Simulation summary

Within LAK, InSn$_3$ [No. 122] is found to have a computed band-gap energy of 0.00 eV.
Within GGA-PBEsol, Zr3Ga4 [Immm] (+0.5% biaxial strain in the (001) plane) is found to have a computed band-gap energy of 0.00 eV.
CrIr$_3$ [No. 221] (+0.75% shear strain between [110] and [001]) was studied in r²SCAN, where its computed band-gap energy equals 0.00 eV.
γ-iron disilicide was studied in GGA-PBEsol, where its computed band-gap energy equals 0.00 eV. When FeSi2 (β, Cmce) is measured, the band gap is 0.85 eV (direct).
Within HSE, Y6NiGe2 [P-62m] (+1% biaxial strain in the (10-10) plane) is found to have a computed band-gap energy of 0.00 eV.
Within GGA-PBEsol, Ru$_3$OsTe$_4$Se$_4$ [No. 12] (+1.5% uniaxial strain along [100], other dimensions held) is found to have a computed band-gap energy of 0.00 eV.
Within HSE, Cd$_2$Hg$_4$S$_3$Se$_3$ [No. 8] (-2.4% biaxial strain in the (100) plane) is found to have a computed band-gap energy of 0.52 eV.
Within HSE, double perovskite La$_2$FeCoO$_6$ [No. 148] is found to have a computed band-gap energy of 2.96 eV.
Mg2TaN3 [C2/c] (+1.5% uniaxial strain along [010]) was studied in MS2, where its computed band-gap energy equals 1.83 eV.
SnHfSSe$_3$ [No. 6] (on the lattice of SnTiSSe3) was studied in r2SCAN+rVV10, where its computed band-gap energy equals 0.00 eV.
Within r²SCAN, La$_3$Zn$_4$Sn$_2$ [No. 12] is found to have a computed band-gap energy of 0.00 eV.
Within CAM-B3LYP, C$_6$FCl$_2$N$_3$O$_6$ [No. 5] (at 1.5 GPa) is found to have a computed band-gap energy of 6.60 eV.
Within evGW@r2SCAN, AlB4N3P2 [R3m] is found to have a computed band-gap energy of 1.66 eV.
Within HSE, In$_4$Al$_2$NAs$_5$ [No. 156] (-2% biaxial strain in the (0001) plane) is found to have a computed band-gap energy of 0.00 eV.
Lu2NBi [P4/nmm] (at 4 GPa) was studied in r²SCAN, where its computed band-gap energy equals 0.00 eV.
Within HSEsol, CoPdB$_2$ [No. 26] is found to have a computed band-gap energy of 0.00 eV.